First-principles data

tetragonal Ag4CaBa3Se2Te2F4 (I4mm)
functional: GGA-PBEsol
computed VBM–CBM gap: 1.05 eV